First-principles data

We ran DFT-r2SCAN on a Zn atom (with a share of the trapped electrons; neighbours O at 1.97, 1.99 and 2.00 Å; nearest metal Zn at 2.61 Å; 2.11 Å from the defect) at an O vacancy (charge 0; the missing O was bonded to 4 Zn; nearest metals Zn at 1.4 Å, Zn at 1.7 Å, Zn at 2.1 Å, Zn at 2.5 Å and Zn at 3.6 Å) in amorphous In-Zn-O with In:Zn = 1:5 (remark: not checked against measurements; a learned potential made the glass; with the core hole its sign may differ) and found that its initial-state Zn 1s binding-energy shift (relative to its element's mean in the defect-free film) is 0.81 eV and its initial-state Zn 1s binding-energy shift (relative to the same atom without the defect) is 0.73 eV.

We ran DFT-r2SCAN on a Zn atom (bonded to 4 O; 3.43 Å from the defect) at an O vacancy holding two H (charge 0; as two H on metals; the missing O was bonded to 3 In and 1 Zn; nearest metals Zn at 1.9 Å, In at 2.2 Å, In at 2.2 Å, In at 2.3 Å and Ga at 3.1 Å) in a-InGaZnO4 (cooling rate 3 K/ps) (remark: not checked against measurements; a learned potential made the glass; with the core hole its sign may differ) and found that its initial-state Zn 1s binding-energy shift (relative to its element's mean in the defect-free film) is 0.22 eV and its initial-state Zn 1s binding-energy shift (relative to the same atom without the defect) is -0.06 eV.

We ran DFT-r2SCAN on a Zn atom (bonded to 5 O; to 4 O without the defect; 2.38 Å from the defect) at interstitial H (charge -1; as a hydroxyl; nearest metals In at 2.2 Å, Zn at 2.4 Å, Zn at 2.5 Å, In at 2.5 Å and In at 2.9 Å) in amorphous In-Ga-Zn-O (In:Ga:Zn = 5:1:6) (remark: not checked against measurements; a learned potential made the glass; metals trap two of the electrons, and in HSE06 such forms are almost never as stable as charge +1; includes a lasting rearrangement of the glass; without the cell's charged background, about 0.2 eV higher per unit of positive charge; with the core hole its sign may differ) and found that its initial-state Zn 1s binding-energy shift (relative to its element's mean in the defect-free film) is 0.15 eV and its initial-state Zn 1s binding-energy shift (relative to the same atom without the defect) is 0.16 eV.

When a Zn atom (bonded to 4 O; 3.98 Å from the defect) at an O vacancy holding one H (charge +1; as H on metal; the missing O was bonded to 4 In; nearest metals In at 2.0 Å, In at 2.3 Å, In at 2.5 Å, In at 2.7 Å and In at 3.6 Å) in amorphous In-Ga-Zn oxide (In:Ga:Zn = 2:1:1) is calculated with DFT-r2SCAN (remark: not checked against measurements; a learned potential made the glass; without the cell's charged background, about 0.2 eV higher per unit of positive charge; with the core hole its sign may differ), the initial-state Zn 1s binding-energy shift (relative to its element's mean in the defect-free film) is -0.42 eV and the initial-state Zn 1s binding-energy shift (relative to the same atom without the defect) is 0.07 eV.

We ran DFT-r2SCAN on a Zn atom (bonded to 4 O; 3.86 Å from the defect) at an O vacancy holding one H (charge +1; as H on metal; the missing O was bonded to 1 Ga and 2 Zn; nearest metals Ga at 1.9 Å, Zn at 2.0 Å, Zn at 2.6 Å, Zn at 2.8 Å and Zn at 2.9 Å) in amorphous Ga-Zn-O with Ga:Zn = 1:5 (remark: not checked against measurements; a learned potential made the glass; includes a lasting rearrangement of the glass; without the cell's charged background, about 0.2 eV higher per unit of positive charge; with the core hole its sign may differ) and found that its initial-state Zn 1s binding-energy shift (relative to its element's mean in the defect-free film) is -0.18 eV and its initial-state Zn 1s binding-energy shift (relative to the same atom without the defect) is 0.02 eV.

We ran DFT-r2SCAN on a Zn atom (bonded to 4 O; 4.00 Å from the defect) at an O vacancy (charge +2; the missing O was bonded to 3 In and 1 Zn; nearest metals In at 2.3 Å, Zn at 2.5 Å, In at 2.7 Å, In at 3.2 Å and In at 3.3 Å) in amorphous In-Zn oxide (In:Zn = 1:2) (remark: not checked against measurements; a learned potential made the glass; without the cell's charged background, about 0.2 eV higher per unit of positive charge; with the core hole its sign may differ) and found that its initial-state Zn 1s binding-energy shift (relative to its element's mean in the defect-free film) is -0.03 eV and its initial-state Zn 1s binding-energy shift (relative to the same atom without the defect) is 0.11 eV.

We ran DFT-r2SCAN on a Zn atom (bonded to 4 O; 3.79 Å from the defect) at interstitial H (charge -1; as a hydroxyl; nearest metals Zn at 2.2 Å, Zn at 2.3 Å, In at 2.5 Å, In at 2.6 Å and In at 2.6 Å) in amorphous In-Zn-O with In:Zn = 1:3 (remark: not checked against measurements; a learned potential made the glass; it may ionize in a larger cell; metals trap two of the electrons, and in HSE06 such forms are almost never as stable as charge +1; includes a lasting rearrangement of the glass; without the cell's charged background, about 0.2 eV higher per unit of positive charge; with the core hole its sign may differ) and found that its initial-state Zn 1s binding-energy shift (relative to its element's mean in the defect-free film) is 0.34 eV and its initial-state Zn 1s binding-energy shift (relative to the same atom without the defect) is 0.17 eV.

When a Zn atom (bonded to 4 O; to 5 O without the defect; 3.15 Å from the defect) at interstitial H (charge -1; as H on metal; nearest metals Ga at 1.6 Å, Ga at 2.4 Å, Ga at 2.9 Å, Ga at 3.0 Å and Zn at 3.1 Å) in amorphous Ga-Zn-O with Ga:Zn = 5:1 is calculated with DFT-r2SCAN (remark: not checked against measurements; a learned potential made the glass; usually not the lowest form at this charge; without the cell's charged background, about 0.2 eV higher per unit of positive charge; with the core hole its sign may differ), the initial-state Zn 1s binding-energy shift (relative to its element's mean in the defect-free film) is 0.07 eV and the initial-state Zn 1s binding-energy shift (relative to the same atom without the defect) is 0.08 eV.

We ran DFT-r2SCAN on a Zn atom (bonded to 4 O; 3.71 Å from the defect) at an O vacancy holding two H (charge +2; as one H on metal and a hydroxyl; the missing O was bonded to 1 In, 2 Ga and 1 Zn; nearest metals Ga at 1.7 Å, Ga at 2.2 Å, In at 2.4 Å, Zn at 2.5 Å and Zn at 3.6 Å) in amorphous In-Ga-Zn-O (In:Ga:Zn = 1:2:1) (remark: not checked against measurements; a learned potential made the glass; without the cell's charged background, about 0.2 eV higher per unit of positive charge; with the core hole its sign may differ) and found that its initial-state Zn 1s binding-energy shift (relative to its element's mean in the defect-free film) is 0.07 eV and its initial-state Zn 1s binding-energy shift (relative to the same atom without the defect) is 0.28 eV.

We ran DFT-r2SCAN on a Zn atom (bonded to 4 O; 4.00 Å from the defect) at an O vacancy holding one H (charge +1; as H on metal; the missing O was bonded to 1 In, 1 Ga and 1 Zn; nearest metals Ga at 1.8 Å, Zn at 1.9 Å, In at 2.2 Å, In at 3.5 Å and Ga at 3.5 Å) in amorphous In-Ga-Zn-O (In:Ga:Zn = 2:1:2) (remark: not checked against measurements; a learned potential made the glass; without the cell's charged background, about 0.2 eV higher per unit of positive charge; with the core hole its sign may differ) and found that its initial-state Zn 1s binding-energy shift (relative to its element's mean in the defect-free film) is 0.35 eV and its initial-state Zn 1s binding-energy shift (relative to the same atom without the defect) is 0.24 eV.

When a Zn atom (bonded to 4 O; 3.81 Å from the defect) at an O vacancy (charge 0; the missing O was bonded to 1 In, 2 Ga and 1 Zn; nearest metals Ga at 1.5 Å, In at 1.9 Å, Zn at 2.0 Å, Ga at 2.4 Å and In at 3.2 Å) in amorphous In-Ga-Zn oxide (In:Ga:Zn = 2:1:3) is calculated with DFT-r2SCAN (remark: not checked against measurements; a learned potential made the glass; with the core hole its sign may differ), the initial-state Zn 1s binding-energy shift (relative to its element's mean in the defect-free film) is -0.20 eV and the initial-state Zn 1s binding-energy shift (relative to the same atom without the defect) is -0.02 eV.

We ran DFT-r2SCAN on a Zn atom (bonded to 5 O; 3.66 Å from the defect) at interstitial H (charge -1; as a hydroxyl; nearest metals Zn at 2.6 Å, Zn at 2.6 Å, Zn at 2.6 Å, Zn at 2.7 Å and Zn at 2.7 Å) in amorphous Ga-Zn-O with Ga:Zn = 2:1 (remark: not checked against measurements; a learned potential made the glass; metals trap two of the electrons, and in HSE06 such forms are almost never as stable as charge +1; includes a lasting rearrangement of the glass; without the cell's charged background, about 0.2 eV higher per unit of positive charge; with the core hole its sign may differ) and found that its initial-state Zn 1s binding-energy shift (relative to its element's mean in the defect-free film) is -0.33 eV and its initial-state Zn 1s binding-energy shift (relative to the same atom without the defect) is 0.10 eV.